r2SCAN gives Te on Si's site next to Te on Si's site in diamond cubic Si (Fd-3m) (net spin 1 μB at charge +1 and 0 μB at charge 0) (remark: depends on the cell's size; such energies were too low in their lab check) a vertical emission energy for radiative electron capture at charge state +1 of 0.05 eV, a vertical defect-to-conduction-band transition energy, initial charge 0 of 0.08 eV, a vertical PL energy, valence band hole captured by the defect at q = 0 of 0.70 eV and a vertical optical ionization energy, hole to the valence band, initial charge state +1 of 0.72 eV.

HSE06 on r²SCAN geometries predicts that an O atom (bonded to 3 Ga; to 2 Ga and 1 Zn without the defect; 3.98 Å from the defect) at an O vacancy (charge +2; the missing O was bonded to 2 Ga and 1 Zn; nearest metals Zn at 1.6 Å, Ga at 2.2 Å, Ga at 2.6 Å, Zn at 3.2 Å and Ga at 3.3 Å) in a-Ga-Zn-O (cation ratio Ga:Zn = 1:1) (remark: such values missed their lab check; a learned potential made the glass; includes a lasting rearrangement of the glass) has a ¹⁷O C_Q of 4.95 MHz.